Simulation summary

compound, case, functional, remark, d_min(Ru–Ru) [Å], maximum Ru–Ru bond length [Å], d(Ru–C_ads) [Å]
(0001) face of ruthenium with 25% of its hcp hollows filled by oxygen in a 2×2 superstructure, "surface Ru atom (bonded to 9 Ru, and to C of the adsorbate; 1.2 Å below the adsorbate-free surface's top heavy atom) beside intact adsorbed hexafluorobutadiene, surface coverage 0.99 nm⁻²", r²SCAN+rVV10, "at best metastable, as a reacted form is lower; a bond of the surface opens", 2.57, 2.74, 2.10